Within PBEsol (partly with r2SCAN force constants) + T-matrix, chromium incorporated on the boron sublattice in zinc-blende BP [#216] (in the q = -1 charge state) (remark: not checked against measurements; from a small supercell, whose images affect the defect strongly) is found to have a first (lowest) phonon-scattering resonance frequency, from phase shifts, whether sharp or broad of 4.9 THz. Ni on Si's site in 4H-SiC [P63mc] (4H polytype, hexagonal (h) Si site, charge -1, 3 unpaired electrons) was studied in HSE06 (partly with r2SCAN force constants) + T-matrix (remark: not checked against measurements; the defect's scattering is probably a little low; a charged defect's resonance can depend on the cell's size; leaves out scattering by the defect's spin or reorientation; from a small supercell, whose images affect the defect strongly), where its first (lowest) phonon-scattering resonance frequency, from phase shifts, whether sharp or broad equals 6.3 THz.